DFT results

Crystal  Symmetry  System  Method  Remark  Result  measured
gas-phase dissociation c-C4HF7⁺ (rearranged) → C4HF6 (SMILES F[C]1C(F)C(F)(F)C1(F)F) + F⁺  -  parent molecule: heptafluorocyclobutane  ωB97M-V//ωB97X-D3(BJ)  not checked against measurements  E_diss at 0 K 11.34 eV  -
N on O's site in amorphous In-Ga-Zn oxide (In:Ga:Zn = 10:1:1)  -  at an O site originally bonded to In at 2.15 Å, In at 2.15 Å, In at 2.21 Å, In at 2.21 Å, Fermi level at the conduction band minimum, against ½N2 and ½O2  HSE  a learned potential made the glass; not checked against measurements, and a related check on crystals missed; a single hole may be bound too weakly; one site in one model  ΔEf (charge 0) 4.97 eV  -
antimony-doped silicon (Fd-3m) with a substitutional dopant concentration of 9.2×10²⁰ cm⁻³ (1.85 at.%)  -  periodic dopants in charge state q = 0, undoped lattice parameters from r2SCAN, w/o SOC  r²SCAN  the same calculation in HSE06 missed its lab check  Fermi level with the valence band maximum set to zero 1.020 eV; m*e,opt 0.364 mₑ; ħω_p 1.87 eV  -
molybdenum mononitride (MoN)  No. 62  -  r²SCAN  -  E_form -0.50 eV/atom  MoN (phase not stated): formation enthalpy -17 kcal/mol
single Nb atom on freestanding pristine monolayer 1T-PtSe₂  -  transition-state structure for through-plane migration across the sheet  r2SCAN+rVV10  -  out-of-plane distance from the center plane of the sheet 0.00 Å; q_Bader(Nb) 1.63 e; μ_Nb (Hirshfeld) 0.54 μ_B; total magnetic moment 1 μ_B; distance of closest approach between Nb and Se atoms 2.46 Å; distance of closest approach between Nb and Pt atoms 2.47 Å  -
amorphous Al₂O₃ surface with an OH density of 7.2 nm⁻²  -  tetrakis(dimethylamido)molybdenum adsorbed on a full inhibitor layer of acetylacetone (enol) (bound by Hacac + OH* → C5H7O2* + H2O; 3.6 per nm²), A = 1.11 nm² per cell  transition-state theory on HSE06-D3(BJ)//r2SCAN+rVV10  not checked against measurements; one patch of a glass that a learned potential made; the slab has a lower form; with estimated vibrations  log10 of the rate constant for non-dissociative desorption in s⁻¹ at 150 °C 11.7  -
B at the Σ13 (31-40)[0001] STGB in hcp Ru  -  solute coverage of one atom per 0.83 nm²  r²SCAN  this method missed its lab check  minimum segregation energy over all sites, relative to an interstitial site in bulk Ru (negative if bound) -1.81 eV  -
a-InGaZnO₄ model prepared by cooling at 270 K/ps  -  O atom (bonded to 2 In and 1 Ga at 1.82 to 2.12 Å), quenched structure 6, no defects  LAK on r2SCAN geometries  such values missed their lab check; a learned potential made the glass  C_Q(¹⁷O) 5.02 MHz  -